When Sb substituting for P in a sheet of P (12.5% Sb) is calculated with PBEsol (remark: doubtful), the ionization potential is 5.88 eV.

We ran rev-vdW-DF2 on a sheet of Cr3AlO4Cl4 (Amm2) (2 layers) (remark: doubtful) and found that its ionization potential is 5.78 eV.

When a sheet of In2SeS (P-3m1) (3 layers) is calculated with LDA (remark: doubtful), the ionization potential is 5.65 eV.

When a MgSiO₃(1 0 0) slab (C2/m) (slab thickness = 5.2 Å) is calculated with PBE, the ionization potential is 6.36 eV.